Simulation summary

Formula; Symmetry; System; Theory; Result; experimental value
W4Si7Ge; Imm2; -; hybrid DFT (HSE06); cell volume per atom 14 A^3/atom; -
Cd4SSeTe2; Cm; -; DFT (PBEsol); "GH 14.64 GPa; isotropic Young's modulus in the Voigt–Reuss–Hill (VRH) scheme 39.80 GPa; νH 0.359; speed of sound (longitudinal, polycrystalline) 3.439 km s⁻¹; transverse wave speed cT in a polycrystalline solid 1.614 km s⁻¹; Debye temperature ΘD from the average sound velocity 173.8 K"; -
InGa3As2Sb2; Amm2; at 6 GPa; DFT (PBEsol); cell volume per atom 25 A^3/atom; -
Lu2Ge2O7; C2/m; same cell size and shape as Lu2Si2O7; hybrid DFT (HSE06); calculated Eg^dir 5.995 eV; -
TiMoS4; R3m; -; r2SCAN+D3(BJ); lowest optical-branch frequency at the BZ center (negative for an imaginary mode) 33.51 cm⁻¹; -
Mg2SiO4; P-3m1; -; DD-r2SCANH; calculated bandgap energy 9.0 eV; Mg2SiO4 (forsterite, olivine, Pnma): band gap = 8.8 eV (approximate)
Al5AsSb4; R3m; at 2 GPa; hybrid DFT (HSE06); calculated Eg^dir 1.153 eV; -
La4Cu2AuGe; Pmm2; -; hybrid DFT (HSE06); calculated bandgap energy 0.0 eV; -